Task: estimate the DFT-PBE result for orthorhombic ordered Zr$_{0.5}$Ti$_{0.5}$O$_2$ [P2$_1$2$_1$2] (-1.5% biaxial strain in (010), no Poisson relaxation).
Answer: lowest zone-centre optic mode frequency (negative when imaginary) 117.5 1/cm, direction-averaged optical dielectric constant 6.221 and directionally averaged long-wavelength refractive index 2.494
In the lab, Zr0.5Ti0.5O2 (Pbcn) shows a refractive index of 2.2 (film, at 500 nm).

Q: What does DFT-PBEsol give for cubic NiCoFe$_2$ [Fm$\bar{3}$m]?
A: The atomic volume is 11 Å³ per atom.